DFT results

C12H11Cl2HgNOS [No. 2] was studied in r2SCAN+rVV10, where its electrons per atom (filled shells, Cl 3p) equals 5.5 and its band centre from the valence band top (filled shells, Cl 3p) equals -2.27 eV. Within r2SCAN meta-GGA, Y5Fe2Au [No. 140] is found to have an electrons per atom (filled shells, Y 4d) of 2.1, a band centre from the Fermi level (filled shells, Y 4d) of -1.58 eV, an electrons per atom (filled shells, Fe 3d) of 6.8, a band centre from the Fermi level (filled shells, Fe 3d) of -2.36 eV, an electrons per atom (filled shells, Au 5d) of 9.5 and a band centre from the Fermi level (filled shells, Au 5d) of -5.00 eV. Within r2SCAN meta-GGA, Ti4GaSnC2 [No. 187] is found to have an electrons per atom (filled shells, Ti 3d) of 2.8, a band centre from the Fermi level (filled shells, Ti 3d) of -2.48 eV, an electrons per atom (filled shells, Ga 4s) of 1.3, a band centre from the Fermi level (filled shells, Ga 4s) of -5.92 eV, an electrons per atom (filled shells, Ga 4p) of 2.3 and a band centre from the Fermi level (filled shells, Ga 4p) of -2.46 eV. Within r2SCAN+rVV10, BaLa2Sb2 [No. 127] is found to have an electrons per atom (filled shells, Ba 5p) of 5.9, a band centre from the Fermi level (filled shells, Ba 5p) of -13.94 eV, an electrons per atom (filled shells, La 5d) of 2.2, an electrons per atom (filled shells, La 4f) of 0.2, a band centre from the Fermi level (filled shells, La 4f) of -1.59 eV and an electrons per atom (filled shells, Sb 5s) of 1.6. Pb2EuAl3O8 [Pn-3m] was studied in r2SCAN meta-GGA, where its electrons per atom (filled shells, Pb 6s) equals 1.8, its band centre from the valence band top (filled shells, Pb 6s) equals -5.66 eV, its electrons per atom (filled shells, Pb 6p) equals 0.9, its band centre from the valence band top (filled shells, Pb 6p) equals -2.52 eV, its electrons per atom (filled shells, Eu 5d) equals 1.1 and its band centre from the valence band top (filled shells, Eu 5d) equals -2.74 eV. Fe3V2W(PO4)6 [No. 146] was studied in r2SCAN+U, where its electrons per atom (filled shells, Fe 3d) equals 5.6, its band centre from the valence band top (filled shells, Fe 3d) equals -7.50 eV, its electrons per atom (filled shells, V 3d) equals 3.4, its band centre from the valence band top (filled shells, V 3d) equals -0.88 eV, its electrons per atom (filled shells, W 5d) equals 3.3 and its band centre from the valence band top (filled shells, W 5d) equals -6.30 eV. Y2Ru5GeB2 [No. 127] was studied in r2SCAN meta-GGA, where its electrons per atom (filled shells, Y 4d) equals 2.1, its band centre from the Fermi level (filled shells, Y 4d) equals -2.57 eV, its electrons per atom (filled shells, Ru 4d) equals 7.3, its band centre from the Fermi level (filled shells, Ru 4d) equals -2.19 eV, its electrons per atom (filled shells, Ge 4s) equals 1.3 and its band centre from the Fermi level (filled shells, Ge 4s) equals -9.31 eV. Within r2SCAN meta-GGA, Cs4RbCd3F12 [No. 229] is found to have an electrons per atom (filled shells, Cs 5p) of 6.0, a band centre from the Fermi level (filled shells, Cs 5p) of -5.24 eV, an electrons per atom (filled shells, Rb 4p) of 5.9, a band centre from the Fermi level (filled shells, Rb 4p) of -7.25 eV, an electrons per atom (filled shells, Cd 4d) of 9.9 and a band centre from the Fermi level (filled shells, Cd 4d) of -5.42 eV. Within r2SCAN+rVV10, Sr3Sb2 [No. 122] is found to have an electrons per atom (filled shells, Sb 5s) of 1.8, a band centre from the valence band top (filled shells, Sb 5s) of -8.11 eV, an electrons per atom (filled shells, Sb 5p) of 4.9 and a band centre from the valence band top (filled shells, Sb 5p) of -1.23 eV. RbC2N7O6 [P-1] was studied in r2SCAN meta-GGA, where its electrons per atom (filled shells, Rb 4p) equals 6.0, its band centre from the valence band top (filled shells, Rb 4p) equals -8.24 eV, its electrons per atom (filled shells, C 2p) equals 2.1, its band centre from the valence band top (filled shells, C 2p) equals -5.35 eV, its electrons per atom (filled shells, N 2p) equals 2.7 and its band centre from the valence band top (filled shells, N 2p) equals -4.35 eV. Within r2SCAN meta-GGA, PtAg3 [No. 12] is found to have an electrons per atom (filled shells, Pt 5d) of 9.3, a band centre from the Fermi level (filled shells, Pt 5d) of -2.38 eV, an electrons per atom (filled shells, Ag 4d) of 9.9 and a band centre from the Fermi level (filled shells, Ag 4d) of -4.66 eV. Within r2SCAN meta-GGA, Na3Ce2PuS6 [No. 12] is found to have an electrons per atom (filled shells, Ce 5d) of 1.7, an electrons per atom (filled shells, Ce 4f) of 1.2, a band centre from the valence band top (filled shells, Ce 4f) of -0.29 eV, an electrons per atom (filled shells, Pu 6d) of 2.0, an electrons per atom (filled shells, Pu 5f) of 5.3 and a band centre from the valence band top (filled shells, Pu 5f) of -1.14 eV. La3IrPd [No. 2] was studied in r2SCAN meta-GGA, where its electrons per atom (filled shells, Pd 4d) equals 9.2 and its band centre from the Fermi level (filled shells, Pd 4d) equals -3.33 eV. Ra2PuSnO6 [No. 225] was studied in r2SCAN+U, where its electrons per atom (filled shells, Sn 5p) equals 1.0, its band centre from the valence band top (filled shells, Sn 5p) equals -4.22 eV, its electrons per atom (filled shells, O 2p) equals 5.0 and its band centre from the valence band top (filled shells, O 2p) equals -2.46 eV. Within r2SCAN+U, Be3Mn4Si3O12Se [No. 218] is found to have an electrons per atom (filled shells, Mn 3d) of 5.2, a band centre from the valence band top (filled shells, Mn 3d) of -2.18 eV, an electrons per atom (filled shells, Si 3p) of 0.9, a band centre from the valence band top (filled shells, Si 3p) of -5.19 eV, an electrons per atom (filled shells, O 2p) of 5.2 and a band centre from the valence band top (filled shells, O 2p) of -3.74 eV. Eu2CmTaO6 [P21/c] was studied in r2SCAN meta-GGA, where its electrons per atom (filled shells, Cm 5f) equals 7.2, its band centre from the valence band top (filled shells, Cm 5f) equals -3.37 eV, its electrons per atom (filled shells, Ta 5d) equals 2.3, its band centre from the valence band top (filled shells, Ta 5d) equals -6.97 eV, its electrons per atom (filled shells, O 2p) equals 4.9 and its band centre from the valence band top (filled shells, O 2p) equals -5.57 eV.